DFT results

[DFT-HSE06] TaNb3Au2 (Imma): density of states within about 0.4 eV of the Fermi level = 0.562 states/eV per atom, energy of mixing from Nb2Au and Ta2Au in the P4/nmm structure = -2.740 meV/atom
[DFT-r2SCAN] HfTa3C4 (I4/mmm, no. 139): density of states within about 0.4 eV of the Fermi level = 0.276 states/eV per atom
[DFT-r2SCAN] Hf4AuZnC2 (P-6m2): density of states within about 0.4 eV of the Fermi level = 0.546 states/eV per atom
[r²SCAN+SOC] Sc8Ge3BiTe4 (R-3m, no. 166): density of states within about 0.4 eV of the Fermi level = 0.260 states/eV per atom
[DFT-PBEsol] Co4Pt5 (I4/mmm), Ga substituting for Pt (next to 8 Co and 4 Pt), 1 in 15: density of states within about 0.4 eV of the Fermi level = 1.037 states/eV per atom, spin polarisation near the Fermi level = -45.06 %, net spin moment of the cell = 26.55 μB, largest spin moment on one atom = 1.880 μB
[TM] L12 PdCu3 (Pm-3m, no. 221): density of states within about 0.4 eV of the Fermi level = 0.392 states/eV per atom
[DFT-HSE06] Mo2CoAl9 (P1, no. 1), neutral Al antisite on the Mo site (Al_Mo) (next to 9 Al and 3 Co), 36-atom supercell: density of states within about 0.4 eV of the Fermi level = 0.161 states/eV per atom, spin polarisation near the Fermi level = 4.23 %, net spin moment of the cell = 4.544 μB, largest spin moment on one atom = 1.646 μB
[MS1] PdIn2 (I4/mcm, no. 140), neutral In vacancy (V_In), 24-atom supercell: density of states within about 0.4 eV of the Fermi level = 0.395 states/eV per atom
[DFT-r2SCAN] Co2PdNi (I-4m2), neutral Pd vacancy, 32-atom cell: density of states within about 0.4 eV of the Fermi level = 0.862 states/eV per atom, spin polarisation near the Fermi level = -69.60 %, net spin moment of the cell = 39.5 μB, largest spin moment on one atom = 2.123 μB
[DFT-HSE06] CaZrIr4Si4 (P4/mmm, no. 123), Bi dopant on a Si site (Bi_Si) (site 2 of 2), 1/16 substitution: density of states within about 0.4 eV of the Fermi level = 0.214 states/eV per atom
[DFT-PBEsol] CrPO4F (C2/c, no. 15), neutral Cr antisite on the P site (Cr_P), 28-atom supercell: density of states within about 0.4 eV of the Fermi level = 0.358 states/eV per atom, spin polarisation near the Fermi level = 99.92 %, net spin moment of the cell = 9 μB, largest spin moment on one atom = 1.901 μB
[optB88-vdW] V3Ru (Fm-3m, no. 225), neutral Ru vacancy (Vac_Ru), 32-atom supercell: density of states within about 0.4 eV of the Fermi level = 0.930 states/eV per atom
[DFT-r2SCAN] Y3Ru2Ni (P4/mmm, no. 123), neutral Y vacancy (V_Y) (14-fold site), 24-atom supercell: density of states within about 0.4 eV of the Fermi level = 0.773 states/eV per atom
[DFT-r2SCAN] MgNi2P2 (I4/mmm, no. 139), Cu dopant on a Ni site (Cu_Ni), 1/10 substitution: density of states within about 0.4 eV of the Fermi level = 0.378 states/eV per atom
[DFT-r2SCAN] Y3Rh2 (R-3, no. 148), neutral N interstitial defect (N_i), 30-atom supercell: density of states within about 0.4 eV of the Fermi level = 0.572 states/eV per atom
[DFT-r2SCAN] TiTaNbC3 (P3m1), neutral Ta vacancy (site 1 of 2), 48-atom cell: density of states within about 0.4 eV of the Fermi level = 0.272 states/eV per atom
[HISS] WMoGeSi3 (P4/mmm), neutral Ge vacancy, 48-atom cell: density of states within about 0.4 eV of the Fermi level = 0.210 states/eV per atom
[DFT-HSE06] Sr3Cu2AgZn3 (P-62c, no. 190): density of states within about 0.4 eV of the Fermi level = 0.498 states/eV per atom
[DFT-PBEsol] Sr2Cu3O5 (Cmmm, no. 65): density of states within about 0.4 eV of the Fermi level = 0.267 states/eV per atom
[r²SCAN+SOC] fcc Ir: density of states within about 0.4 eV of the Fermi level = 0.891 states/eV per atom
[optB88-vdW] La3Pd (Cmcm), neutral La vacancy (15-fold site), 24-atom cell: density of states within about 0.4 eV of the Fermi level = 1.287 states/eV per atom
[HSE12] Zr2S3 (C2/m), neutral S vacancy (site 2 of 2), 30-atom cell: density of states within about 0.4 eV of the Fermi level = 0.253 states/eV per atom
[HISS] Au2Ag7Ga2 (C2/m): density of states within about 0.4 eV of the Fermi level = 0.219 states/eV per atom
[HISS] RhPt3Al4 (R3), neutral Rh-on-Pt antisite, 32-atom cell: density of states within about 0.4 eV of the Fermi level = 0.365 states/eV per atom
[DFT-HSE06] Sr2IrGe (Amm2), neutral Ir vacancy, 32-atom cell: density of states within about 0.4 eV of the Fermi level = 0.454 states/eV per atom
[DFT-HSE06] Ta6NbMo (Cmmm, no. 65), neutral Nb antisite on the Mo site (Nb_Mo), 32-atom supercell: density of states within about 0.4 eV of the Fermi level = 1.035 states/eV per atom
[DFT-PBEsol] Fe4Al3Si (P4/mmm, no. 123), In dopant on an Al site (In_Al) (14-fold site), 1/12 substitution: density of states within about 0.4 eV of the Fermi level = 0.988 states/eV per atom, largest spin moment on one atom = 0.804 μB
[DFT-r2SCAN] Pt6Zn2Pb3Sb (Pm, no. 6): density of states within about 0.4 eV of the Fermi level = 0.348 states/eV per atom, shear modulus (Hill average) = 37.72 GPa, Young's modulus (Hill average) = 102.1 GPa, energy of mixing from Pt3ZnSb2 and Pt3ZnPb2 in the Cmcm structure = -2.855 meV/atom, Poisson's ratio (Hill average) = 0.354, longitudinal speed of sound in a polycrystal = 3.426 km/s
[DFT-r2SCAN] NbVGe2Sb2 (P4mm, no. 99), neutral Sb antisite on the vanadium site (Sb_V), 24-atom supercell: density of states within about 0.4 eV of the Fermi level = 0.406 states/eV per atom
[DFT-PBEsol] V (Im-3m, no. 229), Li at a substitutional site (Li_V), 1/32 substitution: density of states within about 0.4 eV of the Fermi level = 1.540 states/eV per atom
[rev-vdW-DF2] HfPtSi (P21/m): density of states within about 0.4 eV of the Fermi level = 0.273 states/eV per atom
[DFT-HSE06] Sc4BiTe2Se (P2/m), Sb substituting for Bi, 1 in 4: density of states within about 0.4 eV of the Fermi level = 0.436 states/eV per atom